DFT results

DFT (r2SCAN) gives a Zn atom (bonded to 4 O; to 5 O without the defect; 2.48 Å from the defect) at an O vacancy (charge 0; the missing O was bonded to 3 In and 1 Zn; nearest metals In at 1.5 Å, In at 2.0 Å, In at 2.4 Å, Zn at 2.5 Å and Zn at 3.1 Å) in amorphous InGaZnO4 (a-InGaZnO4) (remark: such values missed their lab check; a learned potential made the glass) a quadrupole coupling C_Q of ⁶⁷Zn of 22.9 MHz and a field-gradient asymmetry η of 0.69.